First-principles data

CoIrCr4Si2 [P-4m2] was studied in r2SCAN meta-GGA (remark: doubtful), where its transverse wave speed cT in a polycrystalline solid equals 3.268 km/s and its Debye temperature from elastic constants equals 468.9 K.

Within MACE-MPA-0 (machine-learned potential), Sn2Mg2PAs3 [Amm2] is found to have a transverse wave speed cT in a polycrystalline solid of 1.795 km/s and a Debye temperature from elastic constants of 199.1 K.

Ga2MgSe3Te [C2] was studied in PET-OMat-S (machine-learned potential), where its transverse wave speed cT in a polycrystalline solid equals 2.008 km/s and its Debye temperature from elastic constants equals 218.3 K.

Within r2SCAN meta-GGA, Pd6MnTi [P4/mmm] (at 10 GPa) is found to have a transverse wave speed cT in a polycrystalline solid of 2.773 km/s and a Debye temperature from elastic constants of 383.6 K.

Within GGA-PBEsol, Cu2SiSeS2 [Cc] is found to have a transverse wave speed cT in a polycrystalline solid of 2.806 km/s and a Debye temperature from elastic constants of 356.8 K.

Within r2SCAN meta-GGA, MnTlFrF5 [Pmmm] is found to have a transverse wave speed cT in a polycrystalline solid of 1.436 km/s and a Debye temperature from elastic constants of 173.9 K.

Co2Cu7 [P-31m] was studied in GGA-PBEsol, where its transverse wave speed cT in a polycrystalline solid equals 2.747 km/s and its Debye temperature from elastic constants equals 411.1 K.

FeMnTi2 [Pm-3m] was studied in PET-OMat-S (machine-learned potential), where its transverse wave speed cT in a polycrystalline solid equals 3.343 km/s and its Debye temperature from elastic constants equals 473.1 K.

Al2CoIr2ReTi2 [P-4m2] was studied in r2SCAN meta-GGA, where its transverse wave speed cT in a polycrystalline solid equals 3.163 km/s and its Debye temperature from elastic constants equals 436.6 K.

Within r2SCAN meta-GGA, Sn4Co3 [R-3m] is found to have a transverse wave speed cT in a polycrystalline solid of 1.949 km/s and a Debye temperature from elastic constants of 254.3 K.

Within GGA-PBEsol, GaCuSTe [Cc] is found to have a transverse wave speed cT in a polycrystalline solid of 2.396 km/s and a Debye temperature from elastic constants of 283.8 K.

HgZnMg2Te4 [Aem2] was studied in PET-MAD-S 1.6 (machine-learned potential), where its transverse wave speed cT in a polycrystalline solid equals 1.713 km/s and its Debye temperature from elastic constants equals 178.7 K.

Nb2Na3S11 [C2/c] was studied in GGA-PBEsol, where its transverse wave speed cT in a polycrystalline solid equals 1.570 km/s and its Debye temperature from elastic constants equals 181.5 K.

Within PET-OMat-S (machine-learned potential), SrCuNiP2 [C2] is found to have a transverse wave speed cT in a polycrystalline solid of 3.231 km/s and a Debye temperature from elastic constants of 422.3 K.

Within SevenNet-0 (machine-learned potential), Y3IrCuNiAl3 [P-62m] is found to have a transverse wave speed cT in a polycrystalline solid of 1.821 km/s and a Debye temperature from elastic constants of 229.4 K.

Within MACE-MPA-0 (machine-learned potential), GaCoRbF6 [P-31c] is found to have a transverse wave speed cT in a polycrystalline solid of 2.012 km/s and a Debye temperature from elastic constants of 258.8 K.

Within GGA-PBEsol, NiPt4Fe5 [P4/mmm] is found to have a transverse wave speed cT in a polycrystalline solid of 2.767 km/s and a Debye temperature from elastic constants of 391.6 K.

Within GGA-PBEsol, CoY [Cmcm] is found to have a transverse wave speed cT in a polycrystalline solid of 2.200 km/s and a Debye temperature from elastic constants of 274.0 K.

Pt2NbW [Cmmm] was studied in GGA-PBEsol, where its transverse wave speed cT in a polycrystalline solid equals 2.835 km/s and its Debye temperature from elastic constants equals 378.1 K.

AlY [Cmcm] was studied in GGA-PBEsol, where its transverse wave speed cT in a polycrystalline solid equals 3.016 km/s and its Debye temperature from elastic constants equals 346.6 K.

Ir3Mn2Ge [P63/mmc] was studied in r2SCAN meta-GGA (remark: not the ground state), where its transverse wave speed cT in a polycrystalline solid equals 2.159 km/s and its Debye temperature from elastic constants equals 290.2 K.

Ni6VGe6 [P6/mmm] was studied in r2SCAN meta-GGA, where its transverse wave speed cT in a polycrystalline solid equals 3.055 km/s and its Debye temperature from elastic constants equals 433.2 K.

NaBiTi2O6 [C2/m] was studied in GGA-PBEsol, where its transverse wave speed cT in a polycrystalline solid equals 2.867 km/s and its Debye temperature from elastic constants equals 383.4 K.

Within GGA-PBEsol, TiSiO4 [Pmmm] is found to have a transverse wave speed cT in a polycrystalline solid of 5.730 km/s and a Debye temperature from elastic constants of 906.2 K.

Al3NiTi2 [R-3m] (on the lattice of Hf2NiAl3) was studied in HSE06 hybrid DFT, where its transverse wave speed cT in a polycrystalline solid equals 4.239 km/s and its Debye temperature from elastic constants equals 549.3 K.

Within PET-OMAD-S (machine-learned potential), ZnCuSrAs2 [C2] is found to have a transverse wave speed cT in a polycrystalline solid of 1.924 km/s and a Debye temperature from elastic constants of 237.7 K.

Within GGA-PBEsol, Ga3Al5P4As4 [Cm] is found to have a transverse wave speed cT in a polycrystalline solid of 3.362 km/s and a Debye temperature from elastic constants of 397.0 K.

Within GGA-PBEsol, TaV3O8 [R-3] is found to have a transverse wave speed cT in a polycrystalline solid of 3.393 km/s and a Debye temperature from elastic constants of 540.2 K.

In4P2BiSb [Pm] (Pm order with 83% unlike pairs) was studied in PET-MAD-S 1.6 (machine-learned potential), where its transverse wave speed cT in a polycrystalline solid equals 2.013 km/s and its Debye temperature from elastic constants equals 213.7 K.

Within r2SCAN meta-GGA, HfAu2Cs2Se4 [C222] (on the lattice of Cs2Ag2HfSe4) is found to have a transverse wave speed cT in a polycrystalline solid of 1.419 km/s and a Debye temperature from elastic constants of 147.5 K.

InCu2BSe4 [Ama2] was studied in PET-OMat-S (machine-learned potential), where its transverse wave speed cT in a polycrystalline solid equals 2.123 km/s and its Debye temperature from elastic constants equals 256.1 K.

Within r2SCAN meta-GGA, Al3MgEu [I-4m2] is found to have a transverse wave speed cT in a polycrystalline solid of 3.313 km/s and a Debye temperature from elastic constants of 387.0 K.